Computed values

## H interstitial in amorphous Ga-Zn-O (Ga:Zn = 1:5), charge state q = +1, hydroxyl with r(O–Zn) = 1.99, 2.04, 2.06 Å and r(H···O) = 1.53 Å to the next O
DFT (r2SCAN) results
remark: a learned potential made the glass; this method's wavenumbers just missed their lab check
O-H stretching frequency in the harmonic approximation: 2590 cm^-1
length of the O–H bond: 1.023 Å
Bader charge of H: 0.62 e

## phosphosilicate glass with one P to eight Si (modelled as Si32P4O74), reaction P-O + NH3 → P-NH2 + H-O of one molecule with one P-O bond, at one 1.59 Å bond picked for a low transition state, with the attacked P bonded to 4 O, and the leaving O to 2 P at an angle of 132° to the bond
PBE0-D3(BJ) on r²SCAN+rVV10 geometries results
remark: not checked against measurements; the glass is a bond-switching model
encounter complex energy relative to the infinitely separated molecule and glass: -0.31 eV

## prereaction complex for the ligand exchange SiCl4(g) + Al(C2H5)3(g) → SiCl3CH2CH3(g) + Al(C2H5)2Cl(g), singlet spin state
PW6B95-D3(BJ)//ωB97X-D3(BJ) results
remark: not checked against measurements
H(298 K) − ΣH(free reactants, 298 K): -25.3 kJ/mol

## formation of the SiOF⁺/OH⁻ ion pair in electron collisions with free SiOF(OH) molecules
CCSD(T)//ωB97X-D3(BJ) results
remark: not checked against measurements
thermochemical reaction threshold ΔE(0 K): 13.60 eV

## 2H-WSe2, Ni_i, μi = μi(pure element) for every species
hybrid DFT (HSE06) results
remark: a lower state may be missing; a hybrid suits this metal reservoir poorly; not checked against measurements
midgap formation energy: 1.11 eV
most stable charge state with the Fermi level at midgap: 0.00 e
energy of formation for net charge +1 with the electron chemical potential at the VBM: 0.58 eV
energy of formation for net charge 0 with the electron chemical potential at the VBM: 1.11 eV

## Al2Sc [#227], random substitution of scandium by aluminum, 5.9 defects per 100 lattice sites, i.e. 18% of the Sc sublattice, static lattice, directionally averaged
r²SCAN + Kubo-Greenwood on PBEsol geometries results
remark: not checked against measurements
ρ0: 64.9 μΩ·cm
ratio of residual resistivity ρ0 to defect content: 11 μΩ cm per % of sites

## 4H-SiC, Bi_Si, 4H phase, 1×10²⁰ cm⁻³ defects on Si h sites, charge state +1, without free-carrier scattering
PBEsol (partly with r²SCAN force constants) + T-matrix and Boltzmann transport results
remark: the same calculation in r2SCAN missed its lab check on dopants that give free carriers; the defect's scattering is probably a little low; from a small supercell, whose images affect the defect strongly
mean phonon-defect scattering rate τ⁻¹ at a frequency of 2 THz: 8.4 ns⁻¹
mean phonon-defect scattering rate τ⁻¹ at a frequency of 3 THz: 370 ns⁻¹
mean phonon-defect scattering rate τ⁻¹ at a frequency of 4 THz: 340 ns⁻¹
mean phonon-defect scattering rate τ⁻¹ at a frequency of 6 THz: 69 ns⁻¹
mean phonon-defect scattering rate τ⁻¹ at a frequency of 8 THz: 69 ns⁻¹
mean phonon-defect scattering rate τ⁻¹ at a frequency of 12 THz: 70 ns⁻¹

## gaseous (bis(trimethylsilyl)amido)diethylindium (InEt2(hmds)), C atom (bonded to 2 H, C and In; one of 2 alike), free molecule
PBEsol ΔSCF on r²SCAN+rVV10 geometries results
remark: its lab check passed, but lacked some of these elements
C 1s binding energy (referenced to the vacuum level, calibrated to one measured line): 289.58 eV
C 1s BE shift from C with 4 bonded H neighbors in CH4 vapor: -1.26 eV

## bare rutile GeO2(110), etch step *Ge + *OH + HF(g) → *Ge-F + H2O(g) (HF turning OH into H2O; once the site has reacted with 1 HF), 1.07 nm² cell
ωB97M-V//r²SCAN+rVV10 results
remark: not checked against measurements; sensitive to the slab's thickness
energy barrier from the adsorbed state: 0.18 eV
energy of the TS referenced to the separated reactants: -0.42 eV
reverse activation barrier relative to the adsorbed products: 0.17 eV

## the gas-phase reaction AlBr2Cl → AlBr2 + Cl
ωB97M-V//PBE0-D3(BJ) results
remark: not checked against measurements
ΔrH(298 K): 480.8 kJ/mol

## CsCl-type IrAl(110) / Si-terminated fluorite NiSi2(111) junction, listed from the bottom up, strained by up to 1.6%, each crystal's close-packed rows turned from the last one's by 9°
DFT-PBEsol results
remark: the same calculation in r2SCAN missed its lab check; an idealized interface
work of adhesion Wad of the IrAl (lower)/NiSi2 (upper) interface: 2.47 J/m2

## α-AlF3(01-12) decorated with a single added AlF3 unit, reaction Al(Me2amd)2* + F* → AlF(Me2amd)2(g) (Me2amd = N,N'-dimethylacetamidinate) at the added Al atom (originally bonded to 5 F), simulation cell with a 1.92 nm² cross-section parallel to the surface
rev-vdW-DF2//r²SCAN+rVV10 results
remark: not checked against measurements; a state may be metastable
etch product desorption energy: 3.24 eV

## initially bare Al(100), after adsorbing 12.6 H per nm², 1.27 nm² cell
r²SCAN+rVV10 results
number of cleaved back bonds in the supercell: 0.0

## monoclinic ZrO2 [#14], Mg_Zr-H_i associate, most favourable atomic arrangement for each defect charge
DFT (r2SCAN) results
remark: not checked against measurements
P_min (q = -1, EF at VBM), lowest principal value of the elastic dipole tensor Pij (P > 0 for expansion): -3.5 eV
second-largest principal value of the elastic dipole tensor Pij at q = -1 with the Fermi level at the valence band edge (positive sign for expansion): -0.5 eV
largest elastic dipole eigenvalue at charge -1, Fermi energy at the valence-band maximum (positive if the lattice expands): 4.7 eV

## InGaZnO4 (amorphous, low density, 5.53 g/cm³), O atom (bonded to 2 In, 1 Ga and 1 Zn at 1.84 to 2.32 Å), non-defective cell, melt-quench realization 2
r²SCAN with semicore states results
remark: such values missed their lab check; a learned potential made the glass
¹⁷O C_Q: 3.96 MHz

## MoO2Cl2* dissociation to MoOCl2* + O* on H/Mo(321) with 10.8 H atoms/nm², 1.11 nm² of surface per periodic cell
rev-vdW-DF2 results
remark: this method missed its lab check on clean surfaces' barriers; the layer rearranges into a higher form than its reference, and a lower one may exist
transition-state level on the energy profile, with the gas-phase reactant as zero: -4.05 eV
TS energy shift, covered minus clean surface, gas-referenced: 1.84 eV

## amorphous silicon nitride with excess silicon and 13 at.% incorporated H (SiN:H, simulated as Si52N56H16), reaction Si-Si + H2O → Si-OH + H-Si of one molecule with one Si-Si bond, one typical bond, r = 2.5 Å, attacked Si with CN_N = 3 and CN_Si = 1, leaving Si with CN_N = 3 and CN_Si = 1, leaving-atom angles to the bond 81°/109°/133°
r²SCAN on r²SCAN+rVV10 geometries results
remark: not checked against measurements; the glass is a bond-switching model
encounter complex energy relative to the infinitely separated molecule and glass: -0.52 eV

## Al-doped wurtzite ZnO with Al on 12.5% of cation sites and charge-compensating vacancies on 6.25% of cation sites, fully relaxed, single Zn39Al6O48 SQS
DFT-PBEsol results
remark: the same calculation in r2SCAN+rVV10 missed its lab check
ion-clamped dielectric constant perpendicular to c: 4.46
optical dielectric constant along the c-axis: 4.54

## nitrided SiO2 on Si(001), Si atom (bonded to 1 O at 1.68 Å and 2 Si at 2.40 Å; 2.5 Å from the defect's centre; 1.3 Å into the Si from the interface) at a regular Si-Si bond with added H (charge -1; 1.2 Å into the Si from the interface) in a stack
PBEsol ΔSCF on HSE06 geometries results
remark: atoms' shifts narrowly missed their lab check; one small model of the interface; atoms move off their sites; the frozen core made Si's shifts 12% too large in test molecules
silicon 2p core-electron binding energy relative to its average inside the Si with the defect absent: 0.04 eV
initial-state contribution to the Si 2p core-level shift relative to the mean line position inside the defect-free Si: -0.11 eV
total minus initial-state Si 2p binding energy shift, both relative to the interior average of the defect-free Si: 0.15 eV

## an isolated pair of neutral He and Br atoms, lowest electronic state found, relative to the separate atoms
scalar-relativistic r²SCAN results
remark: not checked against measurements
potential energy of interaction with the atoms 0.07 Å apart: 8452.3 eV
potential energy of interaction with the atoms 0.1 Å apart: 4952.5 eV
potential energy of interaction with the atoms 0.125 Å apart: 3448.9 eV
potential energy of interaction with the atoms 0.15 Å apart: 2505.4 eV
potential energy of interaction with the atoms 0.2 Å apart: 1432.6 eV
potential energy of interaction with the atoms 0.25 Å apart: 891.0 eV

## atomic H adsorbed on Si-terminated tetragonal MoSi2(112) precovered with 4.8 Si per nm², 1.24 nm² cell
rev-vdW-DF2 results
d_min(H–Si), adsorbate H to surface Si: 1.51 Å

## a single Ir adatom on Cu(111)
DFT-PBEsol results
remark: the same calculation in r2SCAN+rVV10 missed its lab check on metal adatoms
adatom binding energy relative to the free atom (negative = bound): -4.897 eV

## monoclinic HfO2 [#14], B_i, charge +1, C1 symmetry, local vibrational mode: the highest of 2
DFT (r2SCAN) results
remark: its lab check passed, but had no case like this
harmonic vibrational frequency: 1063 cm^-1
mode wavenumber in the harmonic approximation (defect B as B-10 rather than B-11): 1098 cm^-1
ω_harm (¹⁶O→¹⁸O, one O at 1.41 Å from defect B): 1050 cm^-1

## gas-phase dissociative ionization e⁻ + Ge(allyl)Me3 → GeMe3 + allyl⁺ + 2 e⁻
B2GP-PLYP-D3(BJ)//ωB97X-D3(BJ) results
remark: not checked against measurements
thermochemical reaction threshold ΔE(0 K): 10.79 eV